{"compound": "Sr2CrO3", "space_group": "Immm", "system": "start: r²SCAN", "method": "spin-polarised G₀W₀@r2SCAN (with PBEsol+U's spin-orbit coupling added)", "r2SCAN+G0W0 band gap with SOC [eV]": 1.92, "conduction band edge spin splitting (r2SCAN+G0W0 with SOC) [eV]": 0.00}
{"compound": "BaMn(TeO3)2", "space_group": "R-3", "system": "start: r²SCAN", "method": "spin-polarised G₀W₀@r2SCAN (with PBEsol+U's spin-orbit coupling added)", "r2SCAN+G0W0 band gap with SOC [eV]": 4.15, "conduction band edge spin splitting (r2SCAN+G0W0 with SOC) [eV]": 0.00, "position of the lowest empty d state relative to the CBM from r²SCAN-based G₀W₀ with spin-orbit coupling [eV]": 1.50}